monoclinic ZrO2 (P21/c), N on O's site next to Ta on Zr's site, charge -1, spin 1/2, on the O site with 4 Zr at a mean 2.21 Å, about C1 symmetry, nucleus: Zr with 7 O at 2.05 to 2.29 Å, 3.48 Å from the atom with the most spin by DD-PBE0 on HSE06 geometries (remark: not checked against measurements) → quadrupolar coupling constant of ⁹¹Zr -21.0 MHz
cubic Pt (Fm$\bar{3}$m), point defect S$_\text{i}$, ground-state site, S source gas: S$_{2}$ by r2SCAN+rVV10 on rescaled r2SCAN geometries (remark: not checked against measurements; run without spin, though r2SCAN would give the crystal moments; the small cell strains the interstitial, raising its energy) → heat of solution without zero-point correction 1.81 eV, energy of dissolution (r2SCAN ZPVE included) 1.87 eV
two-atom system of uncharged Re and Tl in free space, energetically most favorable electronic state identified by scalar-relativistic r2SCAN → energy gap between the two lowest electronic configurations found at 0.45 Å 0.70 eV, energy gap between the two lowest electronic configurations found at 0.6 Å 0.63 eV, energy gap between the two lowest electronic configurations found at 0.7 Å 0.54 eV, energy gap between the two lowest electronic configurations found at 0.8 Å 0.34 eV, energy gap between the two lowest electronic configurations found at 0.9 Å 0.03 eV, energy gap between the two lowest electronic configurations found at 1 Å 0.37 eV
WOF$_{4}$* → WF$_{4}$* + O* on W-precovered, Si-terminated tetragonal WSi$_{2}$(112) (18.5 W/nm²), simulation cell of 1.24 nm² in the surface plane by optB88-vdW//rev-vdW-DF2 (remark: the same calculation in rev-vdW-DF2 missed its lab check on clean surfaces' barriers; the barrier may be too high, as the path starts above the reactants' lowest state; the surface itself rearranges; the layer is metastable; it binds differently on the clean surface; the clean surface's value is doubtful; further bonds break past the saddle) → coverage-induced shift of the transition-state energy from its clean-surface value, both relative to the gas phase -5.28 eV